Simulation summary

With r2SCAN, we obtain for ScTc in Pmma a maximum magnetic moment on an individual atom of 0.78 Bohr magnetons, a magnetization of 0.00 T, a magnitude of the spin polarisation P at the Fermi energy of 0.0 % and an E(lowest non-FM order) − E(FM) of -16 meV per magnetic atom.
Calculations on Lu6YOs3 in P4/mmm with r2SCAN yield a magnetic moment per atom of 0.00 μB per atom.
Calculations on YCoB2 in #62 with r²SCAN, from the Fermi surface yield a mean free-carrier plasma frequency ω_pl of 1.37 eV.
Calculations on Li2CrCl6 in #162 with r²SCAN+rVV10 yield a maximum magnetic moment on an individual atom of 2.37 Bohr magnetons, a magnetization of 0.14 T, a magnitude of the spin polarisation P at the Fermi energy of 100 % and an E(lowest non-FM order) − E(FM) of 45 meV per magnetic atom.